At the LDA level, tungsten diphosphide (C2/m, #12) (uniaxial strain ε = -3% along [100]) shows a N(E) within ~0.2 eV of EF of 0.282 states/eV per atom.
According to PET-MAD-S 1.6 (machine-learned potential), ordered Hf0.5Zr0.5O2 (I41/a, #88) has a HfO2–ZrO2 mixing energy (P42/nmc endmembers as reference) of -0.775 meV per atom.
At the r2SCAN0 level, Al3P2N (P-4m2, #115) shows a computed direct band gap of 3.569 eV.
According to GGA-PBEsol, Zr2Cu2GaAl (P-6m2) has a formation enthalpy of -0.43 eV per atom.